Task: estimate the r2SCAN+U+rVV10 shifted to the HSE06 gap result for EuFe2Br8 in C2/m.
Answer: refractive index n for 589 nm light polarised at 7° to the c axis 1.08, refractive index at 589 nm for light polarized almost perpendicular to the bc plane 1.89 and refractive index along the b axis at 589 nm 1.88

Q: What does r2SCAN+rVV10 shifted to the HSE06 gap give for Np(HPO3)2 in C2/m?
A: The index of refraction for c-polarized light (589 nm) is 1.65, the refractive index along the b axis at 589 nm is 1.72 and the n (E ∥ a, λ = 589 nm) is 1.73.

Q: What does r2SCAN+rVV10 shifted to the HSE06 gap give for C11H15NO7S2V in P-1, No. 2?
A: The refractive index n for 589 nm light polarised at 10° to the c axis is 1.61, the refractive index at 589 nm in a direction 35° from the a axis is 1.80 and the refractive index at 589 nm for light polarized at 5° to b is 1.81.

Q: What does r2SCAN shifted to the HSE06 gap give for ClH2K2Na in P4/mmm, No. 123?
A: The no(589 nm) is 1.61 and the index of refraction for c-polarized light (589 nm) is 1.64.

Q: What does r2SCAN shifted to the HSE06 gap with spin–orbit coupling give for BiSeBr in Pnma?
A: The n (E ∥ a, λ = 589 nm) is 3.43, the refractive index along the b axis at 589 nm is 4.07 and the index of refraction for c-polarized light (589 nm) is 3.68.

Task: estimate the r2SCAN shifted to the HSE06 gap result for Cu2O4Sc in C2/c, No. 15.
Answer: refractive index at 589 nm in a direction 23° from the a axis 3.32, refractive index n for 589 nm light polarised at 20° to the c axis 3.79 and refractive index along the b axis at 589 nm 4.37

Task: estimate the r2SCAN+rVV10 shifted to the HSE06 gap result for FGeSe in C2/m, No. 12.
Answer: refractive index n for 589 nm light polarised at 43° to the c axis 1.86, refractive index at 589 nm in a direction 26° from the a axis 2.44 and refractive index along the b axis at 589 nm 2.58

Q: What does r2SCAN shifted to the HSE06 gap give for CsO6ScSe2 in Pnma, No. 62?
A: The n (E ∥ a, λ = 589 nm) is 1.84, the refractive index along the b axis at 589 nm is 1.87 and the index of refraction for c-polarized light (589 nm) is 1.74.